Simulation summary

According to r2SCAN+rVV10, MgBeTe₂ (space group Pmn2₁, no. 31) (temperature: 600 K) has a cubic-to-harmonic force ratio in percent at classical thermal displacements of 27, a percentage share of four-phonon interactions in the scattering of heat-conducting phonons of 23 and a coherence contribution to lattice thermal conductivity in percent of 2.

At the DFT-r2SCAN level, SrCaSn₂O₆ (space group Pmc2₁, no. 26) (temperature: 300 K) shows a cubic-to-harmonic force ratio in percent at classical thermal displacements of 15, a percentage share of four-phonon interactions in the scattering of heat-conducting phonons of 9 and a coherence contribution to lattice thermal conductivity in percent of 11.

According to DFT-r2SCAN, Ca6MnN5 (space group P63/mcm) (at 600 K) has a cubic-to-harmonic force ratio in percent at classical thermal displacements of 23, a percentage share of four-phonon interactions in the scattering of heat-conducting phonons of 18 and a coherence contribution to lattice thermal conductivity in percent of 22.

At the r2SCAN+rVV10 level, SnSiO₃ (space group R3̄, no. 148) (temperature: 600 K) shows a cubic-to-harmonic force ratio in percent at classical thermal displacements of 16, a percentage share of four-phonon interactions in the scattering of heat-conducting phonons of 4 and a coherence contribution to lattice thermal conductivity in percent of 5.

At the DFT-r2SCAN level, Cu₄TiS₄ (space group I4̄2m, no. 121) (temperature: 600 K) shows a cubic-to-harmonic force ratio in percent at classical thermal displacements of 29, a percentage share of four-phonon interactions in the scattering of heat-conducting phonons of 22 and a coherence contribution to lattice thermal conductivity in percent of 11.

According to DFT-r2SCAN, MgTiNi₂Sb₂ (space group I4̄2d, no. 122) (temperature: 300 K) has a cubic-to-harmonic force ratio in percent at classical thermal displacements of 15, a percentage share of four-phonon interactions in the scattering of heat-conducting phonons of 3 and a coherence contribution to lattice thermal conductivity in percent of 3.

According to r2SCAN+rVV10, K₂PdAs₂ (space group Cmcm, no. 63) (temperature: 300 K) has a cubic-to-harmonic force ratio in percent at classical thermal displacements of 23, a percentage share of four-phonon interactions in the scattering of heat-conducting phonons of 10 and a coherence contribution to lattice thermal conductivity in percent of 11.

According to r2SCAN+U, VP₂O₇ (space group P2₁, no. 4) (temperature: 300 K) has a cubic-to-harmonic force ratio in percent at classical thermal displacements of 13, a percentage share of four-phonon interactions in the scattering of heat-conducting phonons of 20 and a coherence contribution to lattice thermal conductivity in percent of 12.